Simulation summary

[BEEF-vdW] Sc2FeRuIn2 (Amm2) (remark: doubtful: it includes the strain energy of another functional's geometry): energy of mixing from ScRuIn and ScFeIn in the I4mm structure = 17.03 meV/atom